We ran r2SCAN+SOC on a neutral missing Mo atom (V_Mo) (site 1 of 4) in Mo7W [P4/mmm, #123] (32-site supercell) (remark: doubtful) and found that its density of states within about 0.4 eV of the Fermi energy is 0.561 states/eV per atom.
We ran optB86b-vdW on Co2Al2Si [P-3m1] and found that its density of states within about 0.4 eV of the Fermi energy is 0.582 states/eV per atom.
We ran HISS on Pd9Te16N2 [P1, #1] (middle dopant–dopant configuration) and found that its density of states within about 0.4 eV of the Fermi energy is 0.276 states/eV per atom.
We ran rVV10 on Te substituting for S (site 2 of 3) in V2Pt2S3Se5 [Cm] (1 in 6) (remark: doubtful: it relaxed to a cell whose proportions differ from the given one's by over 8%) and found that its density of states within about 0.4 eV of the Fermi energy is 0.474 states/eV per atom, its near-E_F spin polarization is 50.99 %, its total spin moment per cell is 3.793 Bohr magnetons and its highest spin magnetic moment among all atomic sites is 1.040 Bohr magnetons.